| Formula | Method | Ir-Cl distance (reacting bond in the first reactant) [Å] | Ir-Cl Mayer bond order (reacting bond in the first reactant) | Hirshfeld charge on the Ir in the first reactant [e] | H-N distance (reacting bond in the second reactant) [Å] | H-N Mayer bond order (reacting bond in the second reactant) |
|---|---|---|---|---|---|---|
| the gas-phase protolysis IrCl3 + HN(CH3)2 → Ir(N(CH3)2)Cl2 + HCl | ωB97X-D3(BJ) | 2.18 | 1.14 | 0.28 | 1.01 | 0.98 |